Q: What does PET-OMat-S+D3(BJ) (machine-learned potential) give for Al2AsSb [R3m] (+0.8% biaxial strain in the (0001) plane)?
A: The strain energy per atom is 1.259 meV per atom and the avg. in-plane stress (+ = tension) is 0.994 GPa.